Computed values

| Crystal | Symmetry | Case | Method | Volume [Å³ per atom] |
|---|---|---|---|---|
| Y₂GeSnO₇ | #8 | (010)-plane biaxial strain: -2.25% | DFT (PBE) | 15 |
| MoSi2-type Cr₂Al | - | - | DFT (PBEsol) | 12 |
| Mg₂ZrSiO₆ | #146 | - | rigid-ion Morse (force field) | 11 |
| Ba₂TiSnO₆ | #123 | +1% uniaxial deformation along [100] | PET-OMAD-S+D3(BJ) (machine-learned potential) | 13 |
| GdNi₂Si₃ | #191 | - | DFT (PBEsol) | 14 |
| RbCuPb₂Cl₆ | #123 | - | DFT-LDA | 31 |
| Na₂HgI₄ | #82 | (001)-plane biaxial strain: +1% | r2SCAN meta-GGA | 44 |
| AgVF₆ | #102 | - | PBE+U | 17 |